DFT results

Crystal; Symmetry; Case; Method; Remark; Result
niobium (Nb); Im-3m; suspended (110)-oriented film, 3.05 nm in thickness,, conduction along [001] at 300 K, 13 atomic planes thick; RPBE on rescaled r2SCAN geometries; not checked against measurements; "ballistic conductance per width (Fermi level shifted by -0.2 eV) 72.9 G₀/nm; ballistic conductance per width (Fermi level shifted by -0.1 eV) 72.2 G₀/nm; ballistic conductance per width (Fermi level shifted by +0.1 eV) 62.6 G₀/nm; ballistic conductance per width (Fermi level shifted by +0.2 eV) 57.5 G₀/nm"
cobalt disilicide (CoSi2); Fm-3m; suspended (100)-oriented film, 1.24 nm in thickness,, 9 atomic layers thick, Si-terminated top and bottom, top side covered with 7.1 ordered Cl adatoms per nm², current in the [001] direction at 300 K; r²SCAN; not checked against measurements; "ballistic conductance per width 12.7 G₀/nm; ballistic conductance per cross-sectional area 0.791 ×10¹⁵ S/m²; ratio to the bulk's ballistic conductance per area 0.997; ratio to the bulk's conductivity (at the same constant relaxation time) 0.766; ratio to the clean film's ballistic conductance (along the same crystal direction) 0.864"